According to r²SCAN+U, FeF5 (I4/m) has a ρ of 3.20 g/cc and an electronic density of states at the Fermi level N(EF) of 0.747 per eV per atom.
At the r2SCAN level, HgBe2Te3 (Imm2) shows a ρ of 6.35 g/cc, an energy relative to competing phases of 29 meV atom⁻¹ and a cohesive energy of 2.83 eV/atom.
According to r2SCAN, NbVAl2 (P4/mmm) has a ρ of 5.27 g/cc, a cohesive energy of 4.90 eV/atom and an electronic density of states at the Fermi level N(EF) of 0.353 per eV per atom.
According to r²SCAN+rVV10, RuSi2Se2 (P21/c) has a ρ of 5.83 g/cc, an energy relative to competing phases of 286 meV atom⁻¹ and a cohesive energy of 4.63 eV/atom.
According to r²SCAN+U, Mg2MnF6 (P-31m) has a ρ of 3.49 g/cc and an energy relative to competing phases of 23 meV atom⁻¹.
According to r2SCAN, KSr3Ti2Ta2O12 (P-4m2) has a ρ of 6.34 g/cc, an energy relative to competing phases of -1 meV atom⁻¹, a cohesive energy of 6.56 eV/atom and an electronic density of states at the Fermi level N(EF) of 0.20 per eV per atom.
At the vdW-DF3-opt2 level, YTe3Se (P4/nmm) shows a ρ of 6.30 g/cc, an energy relative to competing phases of 49 meV atom⁻¹ and an electronic density of states at the Fermi level N(EF) of 0.33 per eV per atom.
Experimentally, HgPo (halite type, Fm-3m) has a density of 11.1 g/cm³. According to r²SCAN+rVV10, mercury polonide (Pnnm) has a ρ of 9.57 g/cc, a cohesive energy of 1.63 eV/atom and an electronic density of states at the Fermi level N(EF) of 0.018 per eV per atom.